Formula; Space group; System; Theory; Remark; Result
Mg diffusion along the Σ13 (320)[001] symmetric tilt grain boundary in fcc Cu; -; -; RPBE; the same calculation in r2SCAN missed its lab check; "E(substitutional Mg) − E(most stable Mg state there) 0.00 eV; energy difference between the substitutional Mg–vacancy pair on Cu sites and the most stable state of Mg there 0.15 eV; relative energy of the Mg interstitial or interstitialcy, referenced to the most stable Mg state there 0.16 eV"
MoO2Cl2* → MoOCl2* + O* on Mo(321) precovered with 5.4 Al/nm²; -; 1.11 nm² cell; harmonic transition-state theory on optB88-vdW//rev-vdW-DF2; "the same calculation in rev-vdW-DF2 missed its lab check on clean surfaces' barriers; may be too fast, as any rise to the separated fragments isn't counted"; log10 of the probability of reaction per surface impingement from the gas at 300 °C 0.0
clean Ti(0001); -; "C atom (in C5H14NSi; bonded to 3 H and Si; one of 3 alike) of reacted SiMe3(NMe2) (split into C5H14NSi (on Ti) and H (on Ti)), coverage 0.84 per nm²"; r2SCAN ΔSCF on r2SCAN+rVV10 geometries; "not checked against measurements; other products may be lower; the hole is probably overscreened in this small cell; a charge-transfer final state, so the main line may lie higher"; "core-level C 1s binding-energy shift (relative to C bonded to 3 H and Si in gaseous SiMe3(NMe2), after adding the adsorbate-free surface's work function) 0.18 eV; final-state term of ΔE_B(C 1s) relative to C bonded to 3 H and Si in gaseous (CH3)3SiN(CH3)2 (adsorbate-free work function φ added to the surface E_B) -1.36 eV"
SiH3OC(CH3)(CHC(CH3)(O))(ads) → SiH2OC(CH3)(CHC(CH3)(O))(ads) + H(ads) on Ir(100); -; -; harmonic transition-state theory on optB88-vdW//rev-vdW-DF2; "the same calculation in rev-vdW-DF2 missed its lab check on barriers; a lower, chelated state may have been missed; it probably has a faster way to split; the saddle is mainly another motion than the bond's breaking"; "base-10 logarithm of the forward reaction rate constant in s⁻¹ at 200 °C 11.0; base-10 logarithm of the forward reaction rate constant in s⁻¹ at 300 °C 11.2; base-10 logarithm of the forward reaction rate constant in s⁻¹ at 400 °C 11.4"
hydroxyl-terminated β-Ga2O3(010), 5.8 terminal OH and 5.8 bridging OH per nm²; -; "reaction O-In(NMe2)2* + H2O → O-In(NMe2)(OH)* + HNMe2 (co-reactant's ligand exchange; following O-H* + In(NMe2)3 → O-In(NMe2)2* + HNMe2; the grafted In is bonded to one O and two OH of the surface), 1.37 nm² cell"; ωB97M-V//r2SCAN+rVV10; "r2SCAN+rVV10 missed its lab check on barriers; a barrierless path may exist; a higher saddle may lie on the way; other bonds change too; the path ends above the lowest product, and the step's own rise may be far lower; the saddle covers only a later part of the step"; E_a,overall incl. desorption (largest energy increase from any state to a later one) 1.26 eV
oxygen-deficient Al-doped rutile TiO2 (2 Ti-site Al and 1 O vacancy in 8 f.u.); -; lowest arrangement found, (001) film clamped to the lattice of RuO2, space group Cm, the ideal rutile cell's axes a ≤ b; DFT-LDA; "not checked against measurements; the film keeps a shear from its dopants' order"; "lattice parameter a 4.431 Å; b-axis length 4.431 Å; unit cell parameter c 2.962 Å"
6-layer stack of BN in Ab Bc Ab Ca Bc Ca stacking; -; sites lettered from the bottom, anions in capitals; DFT-LDA; not checked against measurements; "fixed lattice constant (a = a_monolayer) 2.489 Å; electrostatic potential difference (vacuum above minus vacuum below) -143.7 mV; out-of-plane 2D polarisation (positive upwards) -1.272 pC/m"
a-GaZnO (Ga:Zn = 1:5); -; "O atom (bonded to 1 Ga and 2 Zn; to 1 Ga and 3 Zn without the defect; 3.16 Å from the defect) at an O vacancy (charge +2; the missing O was bonded to 1 Ga and 3 Zn; nearest metals Zn at 2.3 Å, Zn at 2.4 Å, Zn at 2.5 Å, Ga at 3.1 Å and Zn at 3.4 Å)"; r²SCAN; "such values missed their lab check; a learned potential made the glass; includes a lasting rearrangement of the glass; the sign means little, as η is near 1"; "electric quadrupole coupling constant C_Q of the O-17 nucleus -5.55 MHz; asymmetry η_Q of the quadrupole coupling tensor 0.90"
the aqueous oxidation of the Si-Si bond of SiH2(NH2)-SiH3 (a cluster model of silicon-rich nitride) by H2O2; -; 3 further explicit waters, etchant at 1 mol/L, an alternative to the lowest path found, multistep oxidation; PBE0-D3(BJ)/SMD//B3LYP-D4; "this method missed its lab check; rough, as a constrained structure stands in for a saddle"; Gibbs free energy barrier at 25 °C (largest rise from the reactants or any preceding minimum) 65.0 kJ mol⁻¹
a-GaZnO (Ga:Zn = 5:1); -; "H atom (of a hydroxyl; nearest O at 1.032 and 1.47 Å; its O has Ga at 1.90 Å (which has 4 O), Zn at 1.97 Å (4 O)) at interstitial H (charge +1; as a hydroxyl; nearest metals Ga at 2.3 Å, Zn at 2.3 Å, Ga at 2.7 Å, Ga at 3.0 Å and Ga at 3.6 Å)"; r²SCAN; "such values missed their lab check, which had only other elements; a learned potential made the glass"; "²H quadrupole coupling constant C_Q 0.131 MHz; asymmetry η_Q of the quadrupole coupling tensor 0.18"
In2O3 (amorphous); -; "In atom (bonded to 5 O; to 4 O without the defect; 2.84 Å from the defect) at interstitial H (charge -1; as a hydroxyl; nearest metals In at 2.7 Å, In at 2.8 Å, In at 2.9 Å, In at 3.2 Å and In at 3.7 Å)"; LAK on r2SCAN geometries; "such values missed their lab check, which had only other elements; a learned potential made the glass; metals trap two of the electrons, and in HSE06 such forms are almost never as stable as charge +1"; ¹¹⁵In nuclear quadrupole coupling constant (C_Q) 99 MHz
rutile titanium dioxide; P42/mnm; substitutional molybdenum on the titanium site (MoTi), charge -1, spin 3/2, about D2h symmetry, nucleus: Mo with 6 O at 2.05 to 2.06 Å, part of the defect and with the most spin; DD-PBE0 on HSE06 geometries; -; N↑ − N↓ in the atom's Voronoi cell 2.053 electrons